[r²SCAN+SOC] (100) FePd3 surface (space group I4/mmm, no. 139), d_slab = 3.8 Å: net spin moment = 1.14 μB per atom